Computed values

| formula | space group | system | functional | result |
|---|---|---|---|---|
| Hf2Co2Al | P4/mbm | element: H | r2SCAN | average binding energy of interstitial H 0.38 eV; relative volume change on filling with hydrogen 3.8 %; hydrogen atoms accommodated per host formula unit 1; energy of the H-filled structure relative to competing phases 151 meV/atom; volume increment on hydrogen uptake, ΔV/N_H 3.1 Å³ |
| Y4Fe3CoB4 | P-42m, tetragonal | element: H | r2SCAN | average binding energy of interstitial H 1.01 eV; relative volume change on filling with hydrogen -1.7 %; hydrogen atoms accommodated per host formula unit 2; energy of the H-filled structure relative to competing phases 64 meV/atom |
| pyrite-type CoSe2 | - | element: H | r2SCAN | average binding energy of interstitial H -0.32 eV; relative volume change on filling with hydrogen 25.2 % |